Within r2SCAN, rhombohedral Bi₃AmRu₄O₁₄ (R3̄m, rhombohedral) is found to have a N(E_F) with SOC of 0.29 per eV per atom.
Within r2SCAN, SrCa2Cu2Ge2 (R-3m) is found to have a B_0 of 40 GPa.
tetragonal SrPdCuSn₂ (I4̄m2, tetragonal) was studied in r2SCAN, where its palladium 4d occupation number per atom equals 9.4, its mean energy of the filled palladium 4d states measured from the Fermi level equals -3.19 eV, its copper 3d occupation number per atom equals 9.8, its mean energy of the filled copper 3d states measured from the Fermi level equals -3.05 eV, its tin 5s occupation number per atom equals 1.5 and its mean energy of the filled tin 5s states measured from the Fermi level equals -7.52 eV.
Within r2SCAN, tetragonal SrAg₆In₂ (P4/mmm, tetragonal) is found to have a mean atomic volume of 22.0 Å³/atom.
In experiments on Rb2Mn2(SO4)3 (P213), the density is 3.546 g/cm³ (langbeinite, X-ray density). Within r²SCAN+U, langbeinite-type Rb₂Mn₂(SO₄)₃ is found to have a shear elastic modulus of 29.2 GPa, an elastic modulus of 73.4 GPa, a ν of 0.26, a crystal density of 3.53 g/cc, a bulk modulus under hydrostatic loading of 50.3 GPa and a universal anisotropy of 0.05.
monoclinic ordered Ba₀.₇₅Sr₀.₂₅Y₂CuO₅ (Pm, monoclinic) was studied in r²SCAN+U, where its first-neighbor distance r(Cu–O) equals 1.97 Å, its first-neighbor distance r(Y–O) equals 2.27 Å, its first-neighbor distance r(Sr–O) equals 2.52 Å and its first-neighbor distance r(Ba–O) equals 2.56 Å.
Within r2SCAN, La2AlGe2 (C2/m) is found to have a bare conduction-electron plasma energy E_p of 2.10 eV, a smallest eigenvalue of the unscreened plasma frequency tensor of 1.92 eV, a lowest plasmon energy of 13.30 eV, a solar absorptance α_s (opaque) of 50 %, a VLT (10 nm film) of 26 % and a width of the hyperbolic region of 0.00 eV.
RbBa2US5 (Immm) was studied in r²SCAN+rVV10, where its magnetization M equals 0.00 Bohr magnetons per atom.
PoCl (C2/m) was studied in r²SCAN+rVV10, where its calculated E_g^dir equals 0.66 eV and its calculated band gap with SOC equals 0.57 eV.
Within r²SCAN+U, tetragonal Ca₂CrF₆ (P4₂/mnm, tetragonal) is found to have an E(VB) − E(VB−1) in the spin channel of the valence-band maximum of 0.00 eV.
Within r2SCAN, Pd6GaSb (P4/mmm) is found to have a ΔE_f of -0.44 eV atom⁻¹.
Pd4CuSb (Cmmm) was studied in r2SCAN, where its plasma energy equals 5.85 eV, its root mean square (RMS) electron velocity on the Fermi surface equals 7.13 ×10⁵ m/s, its resistivity–mean free path product (ρλ) equals 10.7 ×10⁻¹⁶ Ω m², its smallest principal plasma frequency equals 5.65 eV, its largest principal value of ω_p equals 5.99 eV and its ρ_0λ along the best axis equals 9.86 ×10⁻¹⁶ Ω m².